Computed values

When RbLiSe (space group P4/nmm) is calculated with HSEsol, the formation enthalpy is -1.3 eV/atom.
When KCd(NO$_2$)$_3$ (space group R3) is calculated with DFT-r2SCAN, the formation enthalpy is -0.7 eV/atom.
When Ti$_5$B$_4$S$_3$ (space group P$\bar{6}$m2) is calculated with DFT-PBE, the formation enthalpy is -1.3 eV/atom.
When CuFeO(AsO4) (space group C2/c) is calculated with DFT-r2SCAN, the formation enthalpy is -1.3 eV/atom.
When Mg3Ru4Sb3 (space group I4/mmm) is calculated with DFT-r2SCAN, the formation enthalpy is -0.3 eV/atom.
When TlWOCl4 (space group C2/m) is calculated with r²SCAN+U+rVV10, the formation enthalpy is -1.3 eV/atom.
When TiWMoB$_6$ (space group R3m) is calculated with DFT-r2SCAN, the formation enthalpy is -0.6 eV/atom.
We ran PBE0 on cubic SrHfO3 (space group Pm-3m) and found that its formation enthalpy is -3.4 eV/atom. In experiments on SrHfO3 (monoclinic), the formation enthalpy is -1827 kJ/mol.
When Sr$_2$Ni$_3$Sn$_3$O$_{12}$ (space group C2) is calculated with DFT-r2SCAN, the formation enthalpy is -1.8 eV/atom.
When FeAlSb$_2$O$_8$ (space group P2/m) is calculated with r²SCAN+U, the formation enthalpy is -2.0 eV/atom.
We ran r²SCAN+rVV10 on CsKHgCl$_4$ (space group Ama2) and found that its formation enthalpy is -1.7 eV/atom.
We ran r²SCAN+rVV10 on Cs2NaAs7 (space group P21) and found that its formation enthalpy is -0.4 eV/atom.
We ran DFT-r2SCAN on Mn$_2$FeIrSi (space group P2$_1$) and found that its formation enthalpy is -0.4 eV/atom.
We ran DFT-r2SCAN on Li10CuO4(O2)2 (space group P-4) and found that its formation enthalpy is -1.5 eV/atom.
When CaY$_2$ThTe$_6$ (space group P2$_1$/m) is calculated with r²SCAN+rVV10, the formation enthalpy is -1.6 eV/atom.
We ran DFT-r2SCAN on FeF$_3$ (space group R32) and found that its formation enthalpy is -2.5 eV/atom. Experiment gives FeF3 (trigonal, R-3c) a formation enthalpy of -1042 kJ/mol.